Calculated properties

r²SCAN+U gives beta-CuNa2O7P2 a Weiss temperature of -8.9 K.
r²SCAN+rVV10 predicts that C6H4LiNO3 (space group C2/c) has an electron occupation of the 2p subshell per carbon atom of 2.7, a centroid of the occupied C 2p PDOS (E_VBM = 0) of -5.07 eV, an electron occupation of the 2p subshell per oxygen atom of 4.8, a centroid of the occupied O 2p PDOS (E_VBM = 0) of -2.59 eV, an electron occupation of the 2p subshell per nitrogen atom of 2.6 and a centroid of the occupied N 2p PDOS (E_VBM = 0) of -6.92 eV.
r²SCAN gives cubic Ir3O9Sr2 (space group No. 197) a formation energy from the elements of -1.6 eV per atom.
r²SCAN predicts that β1-AlCu3 (space group No. 225) has a volume-normalised absorption cross-section of a small spherical particle in water over 400–700 nm of 30 μm²/μm³ and a volume-normalised absorption cross-section of a small spherical particle in water over 700–1350 nm of 0.51 μm²/μm³.
r²SCAN predicts that tetragonal GeIr2LaP (space group No. 129) has a DOS(E_F) of 0.42 per eV per atom.
r²SCAN+U+rVV10 predicts that MnSO3·3H2O (space group P21/c) has a volume dependence of the magnetic moment, ∂ln m/∂ln V of 0.01 and a K of 48.5 GPa.
r²SCAN gives tetragonal Au4Lu (space group No. 87) a second-order elastic constant C11 of 163 GPa, a second-order elastic constant C12 of 118 GPa, a second-order elastic constant C13 of 122 GPa, a second-order elastic constant C33 of 166 GPa, a second-order elastic constant C44 of 57.4 GPa and a second-order elastic constant C66 of 44.5 GPa.
r²SCAN gives tetragonal GaHfS (space group No. 129) a CIELAB lightness of 70, a CIELAB red-green coordinate a* of -2, a b* (CIELAB color) of 7 and a C* value in CIELAB color space of 7.
r²SCAN gives rhombohedral Fr2HfO12Te3 (space group No. 166) a formation energy from the elements of -1.8 eV per atom.
r²SCAN predicts that rhombohedral Rh4ScSn2 (space group No. 166) has a width of the photon-energy range with hyperbolic dispersion of 0.00 eV and an average imaginary part of the interband relative permittivity (800–2500 nm) of 35.
r²SCAN predicts that tetragonal HfNi2Y (space group No. 123) has an unscreened free-carrier plasma energy ħω_p of 4.97 eV, a lowest unscreened intraband plasma energy over electric-field directions of 3.93 eV, a lowest-energy plasmon of 13.57 eV, a solar absorptance α_s (opaque) of 43 %, a luminous transmittance of a 10 nm thick film of 36 % and a width of the photon-energy range with hyperbolic dispersion of 0.00 eV.
HSE predicts that tetragonal MnO4Ru (space group No. 109) has a largest magnitude of the magnetisation integrated over one Mn-centred atomic sphere of 2.76 μB and a largest magnitude of the magnetisation integrated over one Ru-centred atomic sphere of 1.12 μB.
r²SCAN predicts that Ba2HfZrO6 (space group Fm-3m) has an effective mass of electrons of 0.54 m0.
r²SCAN predicts that hexagonal RuSc6Sn2 (space group No. 189) has a plasma energy of 1.74 eV, a root-mean-square Fermi velocity of 2.50 ×10⁵ m/s, a ρλ of 44.8 ×10⁻¹⁶ Ω m², a lowest free-carrier plasma energy of 1.26 eV, a largest principal value of ω_p of 2.42 eV and a ρλ product along the best axis of 24.1 ×10⁻¹⁶ Ω m².
r²SCAN+U predicts that trigonal AlCoO6Pa (space group No. 149) has an effective mass of electrons of 14.00 m0.
r²SCAN predicts that monoclinic Ag6MgY (space group No. 12) has a reflectivity at 450 nm of 62 %, a reflectivity at 550 nm of 63 %, a reflectivity at 633 nm of 65 % and a reflectivity at 650 nm of 66 %.